K4Au2BiSb [Amm2] was studied in r2SCAN+rVV10, where its magnitude of the Sb quadrupole coupling constant equals 203 MHz and its highest NQR transition frequency for Sb equals 60.6 MHz.
monoclinic AgHg2PdF8 [P2/m, #10] was studied in r²SCAN, where its effective mass of electrons equals 4.20 m0.
triclinic FeGe4P4 [P1, #1] was studied in r²SCAN, where its conduction-band effective mass 20° off the ac-plane normal equals 0.35 m0, its electron effective mass me* at 22° to [11−1] equals 0.41 m0 and its electron effective mass me* at 15° to [101] equals 0.95 m0.
Within r²SCAN, monoclinic Li2Sc2NpS6 [C2/m, #12] is found to have a 3d-projected electron count per Sc site in the occupied bands of 1.6, a 6d-projected electron count per Np site in the occupied bands of 2.4, a 5f-projected electron count per Np site in the occupied bands of 3.9, a VBM-referenced center of mass of the occupied Np 5f partial DOS of -0.53 eV, a 3p-projected electron count per S site in the occupied bands of 4.8 and a VBM-referenced center of mass of the occupied S 3p partial DOS of -2.12 eV.
Within r2SCAN+rVV10, tetragonal UCdBi2 [P4/mmm, #123] is found to have a partial DOS of U 6d states at EF per eV and U atom of 0.54, a partial DOS of U 5f states at EF per eV and U atom of 1.44, a partial DOS of Cd 4d states at EF per eV and Cd atom of 0.006, a partial DOS of Bi 6s states at EF per eV and Bi atom of 0.015 and a partial DOS of Bi 6p states at EF per eV and Bi atom of 0.43.
rhombohedral SrAl2As2O7 [R32, #155] was studied in r2SCAN shifted to the HSE06 gap, where its no(589 nm) equals 1.78 and its refractive index along the c axis at 589 nm equals 1.69.
Within r²SCAN, hexagonal SrNb6Sn6 [P6/mmm, #191] is found to have a shear modulus G of 71.5 GPa, a modulus of elasticity in tension of 178 GPa, a ν of 0.24, a mass per unit volume of 7.90 g/cm^3, a bulk modulus B of 114 GPa and a universal anisotropy index A^U of 0.04.
Within r²SCAN, orthorhombic SrPd5Au7 [Imm2, #44] is found to have a ρλ figure of merit along the worst transport axis of 20.9 ×10⁻¹⁶ Ω m².